Computed values

formula & case & method & result \\
\hline
clean Si(001)-(2×1) surface & reaction PH2C(CH3)3(g) → PHC(CH3)3* + H* (dissociative adsorption) at facing atoms of two dimer rows (bare Si and bare Si), slab model with a 2.36 nm² lateral cell & r²SCAN+rVV10 & change in activation energy on including ZPE, with the adsorbed state as the initial state -0.13 eV; ZPE(TS) − ZPE(separated reactants) -0.08 eV; zero-point energy correction to the adsorption energy before reaction 0.04 eV \\
H-terminated Ge(110) except at the reaction site & reaction AsH2* + H* → AsH* + H2(g) (elimination from an adsorbed fragment; the group's H leaves with the other site's H) at two bonded surface atoms (Ge-AsH2 and Ge-H), slab model with a 1.36 nm² lateral cell & r²SCAN+rVV10 & ZPE correction to the barrier -0.09 eV \\